Simulation summary

Ca₂In₂I₃Cl₃ in Cm by WC → calculated band-gap energy 2.79 eV
CaFeCoP₂ in I4̄m2, cell parameters taken from BaFeCoP₂ by hybrid DFT (HSE06) (remark: without LO-TO splitting) → highest Γ-point phonon frequency 391 cm^-1
TaV₂CN₂ in Cm, cell parameters taken from TaNb₂CN₂ by DFT-LDA → electronic DOS in a window of about ±0.2 eV centered on the Fermi energy 0.754 states/eV per atom
InAl3SbAs3 in P3m1, +1.5% biaxial strain in the (10-10) plane by DFT (PBEsol) → E_strain 4.381 meV atom⁻¹, avg. in-plane stress (+ = tension) 1.801 GPa
AuNi2In in I-4m2 by DFT (PBEsol) → V/N 14.2 Å³ per atom
Ca₂PbBr₆ in C2/m by rVV10 (remark: without LO-TO splitting) → highest Γ-point phonon frequency 222 cm^-1
LiNi2P2 in I4/mmm, +4.5% biaxial strain in the (001) plane by DFT (PBEsol) → electronic DOS in a window of about ±0.2 eV centered on the Fermi energy 0.501 states/eV per atom, E_strain 29.55 meV atom⁻¹, avg. in-plane stress (+ = tension) 7.833 GPa
ZnSnAs2 in I-42d, on the lattice of ZnSnP2 by DFT (r2SCAN) → mean nearest-neighbour (NN) spacing 2.408 Å, mean distance between the arsenic site and the 4 closest atoms 2.452 Å